First-principles data

- GaAs (F-43m) with a substitutional magnesium concentration of 1.4×10²¹ cm⁻³ (6.25% of the gallium sublattice), without spin-orbit coupling, periodic arrangement of neutral dopant atoms, undoped bulk r2SCAN cell dimensions: HSE06 on r2SCAN geometries (remark: this method missed its lab check) calculated change in E$_g$ with doping (host-like valence edge to host-like conduction edge) 0.067 eV
- diamond-cubic Ge, point defect Fe$_{\mathrm{Ge}}$, overall spin moment 2 μB when the defect charge is 0, 3 μB when it is -1, metastable arrangement when it is -1: DFT-r2SCAN (remark: the spin is unsure; may be a broken-symmetry spin state; a lower electronic state was found; depends on the cell's size; such values missed their lab check) photoluminescence linewidth at 0 K for recombination of a valence-band hole with the defect in charge state -1 0.05 eV
- 4H-CSi, point defect Co$_{\mathrm{Si}}$, 4H polytype, +1 charge state at the silicon h site: HSE06 (partly with r2SCAN force constants) + T-matrix (remark: not checked against measurements; the defect's scattering is probably a little low; a weak resonance can come from the cell's size; from a small supercell, whose images affect the defect strongly) frequency of resonant phonon scattering 6.6 THz
- gaseous Ta(O)H(OiPr)2⁻, doublet, anion of: hydridodiisopropoxooxotantalum: ωB97X-D3(BJ) (remark: the ion is at best metastable) E$_{ZPE}$ 5.568 eV
- loss of Cl⁻ from CF$_2$ClCF$_2$Cl on gas-phase electron attachment to leave neutral CF$_2$ClCF$_2$, parent molecule: 1,2-dichlorotetrafluoroethane: PBE0-D3(BJ)//ωB97X-D3(BJ) (remark: not checked against measurements) thermodynamic threshold energy at 0 K -0.06 eV
- surface step H$_2$O* + I* ⟶ HI* + OH* on tetragonal WSi$_2$(112) terminated by Si: r2SCAN+rVV10//rev-vdW-DF2 (remark: not checked against measurements) reaction energy relative to isolated adsorbed species, without coadsorbate interactions 0.44 eV
- a-InGaZnO (In:Ga:Zn = 1:2:1), O atom (bonded to 2 Ga and 2 Zn at 1.89 to 2.17 Å), non-defective cell, melt-quench realization 3: LAK on r2SCAN geometries (remark: such values missed their lab check; a learned potential made the glass) ¹⁷O quadrupolar coupling constant C_Q 4.18 MHz
- gas-phase ligand exchange SiCl4 + Al(N(CH3)2)3 → SiCl3N(CH3)2 + Al(N(CH3)2)2Cl: transition-state theory with Eckart tunneling on PW6B95-D3(BJ)//ωB97X-D3(BJ) (remark: not checked against measurements) log10 of the bimolecular rate constant in cm³/(molecule·s) at 100 °C (high-pressure limit) -16.3, log10 of the bimolecular rate constant in cm³/(molecule·s) at 200 °C (high-pressure limit) -16.1, log10 of the bimolecular rate constant in cm³/(molecule·s) at 300 °C (high-pressure limit) -15.9, log10 of the bimolecular rate constant in cm³/(molecule·s) at 400 °C (high-pressure limit) -15.8